Computed values

At the vdW-DF2 level, hexagonal MoP (P6_3/mmc, hexagonal) (remark: doubtful: it includes the strain energy of another functional's geometry) shows a formation energy per atom of -0.31 eV atom⁻¹.
According to TASK, zeta-Ta4C3 has a density of states within about 0.4 eV of the Fermi energy of 0.226 states/eV per atom.
Experiment gives Al (Fm-3m) a Poisson's ratio of 0.345 (293 K, isotropic aggregate), a longitudinal speed of sound of 6220 m/s, or 6.22 km/s and a transverse speed of sound of 3.04 km/s (298 K). Experiment gives Al (fcc, Fm-3m) a Debye temperature of 390 K (298 K). At the EAM (force field) level, hcp Al (P63/mmc) shows an elastic stiffness c44 of 16.09 GPa, a ν (Hill average) of 0.363, a longitudinal wave speed c_L in a polycrystal of 6.575 km s⁻¹, a transverse acoustic velocity v_T in polycrystalline form of 3.046 km s⁻¹ and a θ_D from elastic constants of 397.4 K.
According to SevenNet-0 (machine-learned potential), HfPtCo2Ni2 (Imm2) (3 + 3 superlattice) has a formation energy per atom of -0.48 eV atom⁻¹.
At the WC level, monoclinic Pb3SnS2Te2 (Cm, monoclinic) (remark: doubtful: it includes the strain energy of another functional's geometry) shows a formation energy per atom of -0.39 eV atom⁻¹.
According to DFT-r2SCAN, trigonal NaAgCdSe2 (P3m1, trigonal) has a volume per atom of 24.1 Å³ per atom.
According to DFT-HSE06, InVO4 (I41/a) has a median photon energy of the optical transitions of 7.569 eV.
According to DFT-HSE06, a 2D slab of Mn2Ga2Se5 (bilayer, parallel stacking, Se over Ga) has a net magnetic moment μ of 1.11 μB/atom.
According to DFT-r2SCAN, orthorhombic ScNbO4 (P2_12_12, orthorhombic) has an effective mass of electrons of 2.01 m_e.
According to SevenNet-l3i5 (machine-learned potential), tetragonal Lu6Al2CO (P4/mmm, tetragonal) (1/1 superlattice) has a bulk elastic modulus of 98 GPa.
According to PET-OMat-S (machine-learned potential), tetragonal NbTiWCo (P4mm, tetragonal) has a polycrystalline shear modulus in the Voigt-Reuss-Hill approximation of 56.94 GPa, a modulus of elasticity (Hill average) of 154.8 GPa, an elastic stiffness c11 of 271.4 GPa, an elastic stiffness c12 of 159.6 GPa, an elastic stiffness c13 of 122.9 GPa and an elastic stiffness c33 of 298.2 GPa.
According to MACE-MPA-0 (machine-learned potential), CoAg2NiAl4 (Pmmm) has a formation energy per atom of -0.33 eV atom⁻¹.
According to DFT-r2SCAN, tetragonal Zr2Ta2FeCo (P422, tetragonal) (2/2 superlattice) has a computed electronic band gap of 0.00 eV.
At the DFT-PBEsol level, Y2ZnMg (P4/mmm) shows a volume per atom of 24.2 Å³ per atom.
At the DFT-PBEsol level, trigonal FrKAu2Te2 (P-3m1, trigonal) shows a computed electronic band gap of 0.00 eV.
At the MACE-MPA-0 (machine-learned potential) level, tetragonal Hf2Pd2Ni2ZnGa (P-4m2, tetragonal) (1/1 superlattice) shows a formation energy per atom of -0.57 eV atom⁻¹.